Calculated properties

| crystal | system | functional | remark | log10 of the net rate per site in s⁻¹, ignoring competing reactions (150 °C) | log10 of the net rate per site in s⁻¹, ignoring competing reactions (250 °C) | log10 of the net rate per site in s⁻¹, ignoring competing reactions (350 °C) | log10 of the net rate per site in s⁻¹, ignoring competing reactions (450 °C) |
|---|---|---|---|---|---|---|---|
| amorphous WO₃, OH coverage 4.1 nm⁻² (native WOx model) | reaction BuSH → SBu* + H* (by S-H scission; BuSH = butanethiol), 1.46 nm² cell, gas at 10 Pa | transition-state theory on optB88-vdW//r2SCAN+rVV10 | r2SCAN+rVV10 missed its lab check on sticking probabilities; one patch of a glass that a learned potential made; the product can fall back, so it assumes a further step that takes 1 s; with estimated vibrations | -8.6 | -9.5 | -10.1 | -10.5 |